1. beta-Si3N4 [P63/m, #176], indium incorporated on the silicon sublattice (InSi), q = -1, n_def = 1 × 10²⁰ cm⁻³, no scattering by free carriers: PBEsol (partly with r2SCAN force constants) + T-matrix and Boltzmann transport (remark: the same calculation in r2SCAN missed its lab check on dopants that give free carriers; this method makes the pure crystal's conductivity far too high) mean phonon-defect scattering rate from the mass change alone (2 THz) 2.0 ns⁻¹, mean phonon-defect scattering rate from the mass change alone (3 THz) 18 ns⁻¹, mean phonon-defect scattering rate from the mass change alone (4 THz) 73 ns⁻¹, mean phonon-defect scattering rate from the mass change alone (6 THz) 160 ns⁻¹, mean phonon-defect scattering rate from the mass change alone (8 THz) 80 ns⁻¹, mean phonon-defect scattering rate from the mass change alone (12 THz) 61 ns⁻¹
2. 3C-SiC [F-43m], F on C's site, charge +3, no free-carrier scattering, 1e20 defects/cm³: HSE06 (partly with r2SCAN force constants) + T-matrix and Boltzmann transport (remark: the same calculation in r2SCAN missed its lab check on dopants that give free carriers; the defect's scattering is probably a little low; rough, as a distortion around the defect is nearly unstable) mean phonon-defect scattering rate from the force-constant change alone (2 THz) 1.2 ns⁻¹, mean phonon-defect scattering rate from the force-constant change alone (3 THz) 14 ns⁻¹, mean phonon-defect scattering rate from the force-constant change alone (4 THz) 410 ns⁻¹, mean phonon-defect scattering rate from the force-constant change alone (6 THz) 55 ns⁻¹, mean phonon-defect scattering rate from the force-constant change alone (8 THz) 58 ns⁻¹, mean phonon-defect scattering rate from the force-constant change alone (12 THz) 72 ns⁻¹
3. amorphous multicomponent oxide with In, Ga and Zn cations in a mole ratio of 2:1:1, In atom (bonded to 4 O at 2.04 to 2.16 Å), pristine, quenched model 3: LAK on r2SCAN geometries (remark: such values missed their lab check, which had only other elements; a learned potential made the glass; the sign means little, as η is near 1) quadrupole coupling C_Q of ¹¹⁵In -259 MHz
4. gaseous CH3C(CH3)2CH3, at 10 Pa with 100 Pa N2 as the bath gas: unimolecular rate theory on r2SCAN-D4//PBE0-D3(BJ) (remark: the same calculation in ωB97M-V missed its lab check on main-group rates) log10 of an upper bound on the total one-step unimolecular decomposition rate in s⁻¹ (100 °C) -24.2, log10 of an upper bound on the total one-step unimolecular decomposition rate in s⁻¹ (200 °C) -14.8, log10 of an upper bound on the total one-step unimolecular decomposition rate in s⁻¹ (300 °C) -8.6, log10 of an upper bound on the total one-step unimolecular decomposition rate in s⁻¹ (400 °C) -4.3, temperature at which an upper bound on the total one-step unimolecular decomposition rate reaches 0.01 s⁻¹ 470 °C